Relaxed structures from a DFT study of ZrBr4 adsorbed on Al-terminated D023-ZrAl3(110)

They can include metastable forms and reference structures, such as a clean host or a free molecule. Learned potentials proposed many of the starting structures, and made any amorphous part.

A slab (Al66Br4Zr19), relaxed in rev-vdW-DF2 with the first 48 atoms held:
89
Lattice="12.1265 0 0 -0.2084 12.1247 0 0 0 25" pbc="T T F"
Al 6.063 0 6
Al 0.993 1.01 6
Al 8.05 2.021 6
Al 2.979 3.031 6
Al 10.036 4.042 6
Al 4.966 5.052 6
Al -0.104 6.062 6
Al 6.952 7.073 6
Al 1.882 8.083 6
Al 8.938 9.094 6
Al 3.869 10.104 6
Al 10.925 11.114 6
Al 3.529 0.505 7.417
Zr 10.662 1.439 7.417
Zr 5.437 2.602 7.417
Al 0.444 3.537 7.417
Al 7.502 4.546 7.417
Zr 2.508 5.481 7.417
Zr 9.41 6.644 7.417
Al 4.416 7.579 7.417
Al 11.474 8.588 7.417
Zr 6.481 9.523 7.417
Zr 1.256 10.685 7.417
Al 8.389 11.62 7.417
Al 6.063 0 8.834
Al 0.993 1.01 8.834
Al 8.05 2.021 8.834
Al 2.979 3.031 8.834
Al 10.036 4.042 8.834
Al 4.966 5.052 8.834
Al -0.104 6.062 8.834
Al 6.952 7.073 8.834
Al 1.882 8.083 8.834
Al 8.938 9.094 8.834
Al 3.869 10.104 8.834
Al 10.925 11.114 8.834
Zr 3.451 0.581 10.25
Al 10.584 1.516 10.25
Al 5.515 2.525 10.25
Zr 0.522 3.46 10.25
Zr 7.423 4.623 10.25
Al 2.43 5.558 10.25
Al 9.488 6.567 10.25
Zr 4.495 7.502 10.25
Zr 11.396 8.665 10.25
Al 6.403 9.599 10.25
Al 1.334 10.608 10.25
Zr 8.467 11.543 10.25
Al 6.067 0.003 11.579
Al 8.047 2.018 11.579
Al 10.042 4.034 11.559
Al -0.1 6.068 11.595
Al 1.878 8.08 11.596
Al 3.877 10.099 11.559
Al 0.989 1.004 11.677
Al 2.962 3.026 11.706
Al 4.971 5.069 11.707
Al 6.959 7.077 11.677
Al 8.962 9.108 11.72
Al 10.911 11.09 11.72
Zr 10.642 1.437 13.037
Zr 5.446 2.593 13.034
Zr 9.433 6.619 13.031
Zr 6.483 9.542 13.037
Zr 1.281 10.662 13.031
Zr 2.489 5.5 13.145
Al 3.461 0.575 13.397
Al 0.498 3.452 13.367
Al 7.43 4.612 13.397
Al 4.501 7.526 13.367
Al 11.454 8.608 13.409
Al 8.464 11.546 13.423
Al 6.068 0.015 14.232
Al 8.034 2.015 14.232
Al 9.999 4.009 14.196
Al 3.901 10.142 14.196
Al 11.958 6.02 14.336
Al 1.923 8.148 14.336
Al 0.968 0.967 14.451
Al 6.995 7.099 14.45
Al 8.977 9.089 14.544
Al 10.929 11.075 14.543
Al 3.023 3.009 14.567
Al 4.989 5.009 14.568
Zr 2.353 5.633 16.197
Br 11.912 5.647 16.915
Br 2.292 8.2 16.915
Br 2.398 3.073 17.047
Br 4.913 5.633 17.048

A slab (Al66Br4Zr19), relaxed in rev-vdW-DF2 with the first 48 atoms held:
89
Lattice="12.1265 0 0 -0.2084 12.1247 0 0 0 25" pbc="T T F"
Al 6.063 0 6
Al 0.993 1.01 6
Al 8.05 2.021 6
Al 2.979 3.031 6
Al 10.036 4.042 6
Al 4.966 5.052 6
Al -0.104 6.062 6
Al 6.952 7.073 6
Al 1.882 8.083 6
Al 8.938 9.094 6
Al 3.869 10.104 6
Al 10.925 11.114 6
Al 3.529 0.505 7.417
Zr 10.662 1.439 7.417
Zr 5.437 2.602 7.417
Al 0.444 3.537 7.417
Al 7.502 4.546 7.417
Zr 2.508 5.481 7.417
Zr 9.41 6.644 7.417
Al 4.416 7.579 7.417
Al 11.474 8.588 7.417
Zr 6.481 9.523 7.417
Zr 1.256 10.685 7.417
Al 8.389 11.62 7.417
Al 6.063 0 8.834
Al 0.993 1.01 8.834
Al 8.05 2.021 8.834
Al 2.979 3.031 8.834
Al 10.036 4.042 8.834
Al 4.966 5.052 8.834
Al -0.104 6.062 8.834
Al 6.952 7.073 8.834
Al 1.882 8.083 8.834
Al 8.938 9.094 8.834
Al 3.869 10.104 8.834
Al 10.925 11.114 8.834
Zr 3.451 0.581 10.25
Al 10.584 1.516 10.25
Al 5.515 2.525 10.25
Zr 0.522 3.46 10.25
Zr 7.423 4.623 10.25
Al 2.43 5.558 10.25
Al 9.488 6.567 10.25
Zr 4.495 7.502 10.25
Zr 11.396 8.665 10.25
Al 6.403 9.599 10.25
Al 1.334 10.608 10.25
Zr 8.467 11.543 10.25
Al 6.071 0.003 11.556
Al 8.05 2.024 11.587
Al 10.033 4.042 11.587
Al 12.021 6.055 11.556
Al 1.874 8.079 11.609
Al 3.873 10.112 11.609
Al 1.005 1.022 11.717
Al 2.963 3.028 11.704
Al 4.969 5.062 11.702
Al 6.942 7.069 11.702
Al 8.942 9.11 11.704
Al 10.913 11.102 11.717
Zr 10.646 1.455 13.042
Zr 2.498 5.49 13.047
Zr 6.472 9.532 13.046
Zr 1.266 10.675 13.034
Zr 5.427 2.624 13.053
Zr 9.388 6.653 13.053
Al 4.423 7.572 13.229
Al 3.466 0.566 13.401
Al 0.504 3.472 13.415
Al 7.412 4.633 13.442
Al 11.412 8.649 13.402
Al 8.455 11.561 13.415
Al 6.08 0.033 14.191
Al 8.043 2.038 14.24
Al 10.018 4.047 14.24
Al 11.989 6.045 14.191
Al 1.829 8.107 14.343
Al 3.843 10.156 14.343
Al 0.994 1.005 14.528
Al 2.954 3.003 14.515
Al 8.966 9.12 14.515
Al 10.929 11.113 14.528
Al 4.942 5.013 14.635
Al 6.99 7.096 14.636
Zr 4.446 7.548 16.113
Br 1.836 7.604 16.873
Br 4.345 10.157 16.872
Br 4.439 5.075 17.182
Br 6.919 7.598 17.181
